When SnSiO$_4$ in Cmmm (under biaxial strain of -1% in the (001) plane) is calculated with PBEsol, the longest distance from Si to its first shell of neighbours is 1.869 Å and the strain normal to the (001) plane is 0.706 %.